tin on gallium's site with extra fluorine near the interface of amorphous SiO2 on amorphous InGaZnO4, model 2, 2.5 Å into the a-InGaZnO4 from interface 1; DFT-HSE06 (remark: one site in one model; one charge is only metastable; includes a wider rearrangement of the stack; this method missed its lab check); (+1/0) charge transition level above the VBM of amorphous InGaZnO4 -1.85 eV
Sn on Ga's site with added F near the interface of amorphous Al2O3 on amorphous InGaZnO4, 0.6 Å into the amorphous InGaZnO4 from interface 1; HISS (remark: one site in one model; includes a wider rearrangement of the stack; the same calculation in HSE06 missed its lab check); (+2/0) charge transition level above the VBM of amorphous InGaZnO4 1.68 eV